First-principles data

compound; symmetry; case; theory; result
Ga2Al4P3Bi3; No. 115; on the lattice of Ga2Al4P3Sb3; DFT-HSE06; computed energy gap 0.56 eV
Pb5ZnS3Se3; No. 146; -; DFT-r2SCAN; V/N 32.5 Å3/atom
Ba2ZnCd3O6; No. 5; -; DFT-PBEsol; E_f -1.65 eV/atom
Hf2ZrCN2; No. 156; -; SevenNet-l3i5 (machine-learned potential); E_f -1.56 eV/atom
SrAl2C2; No. 164; -0.5% biaxial strain in the (0001) plane; LAK; V/N 14.1 Å3/atom
Hg2MnZnS2Se2; No. 1; +1.5% biaxial strain in the (001) plane; GW (G0W0 from r²SCAN); computed energy gap 1.06 eV
CoPt8; No. 139; at 15 GPa; LDA (VWN); "near-Fermi-level density of states (DOS, window half-width ≈ 0.2 eV) 1.378 states/eV per atom; near-E_F spin polarization -33.86 %; maximum spin magnetic moment on a single atom 2.006 μ_B"
K3Cu3As2; No. 166; -; DFT-HSE06; E_f -0.42 eV/atom
Mg3Hf4Zr2N3; No. 2; -; PET-OMAD-S (machine-learned potential); E_f -0.98 eV/atom
Ba3SrNb2O9; No. 164; +2% uniaxial strain along [11-20]; GW (G0W0 from HSE06); computed energy gap 4.92 eV
Sc3N2; No. 12; -; BLYP; near-Fermi-level density of states (DOS, window half-width ≈ 0.4 eV) 0.387 states/eV per atom
CaAl2As2; No. 166; -; DFT-PBEsol; "Voigt–Reuss–Hill shear modulus 39.24 GPa; Young's modulus (Voigt–Reuss–Hill average) 97.16 GPa; C11 124.7 GPa; C12 30.53 GPa; C13 34.86 GPa; C33 107.4 GPa"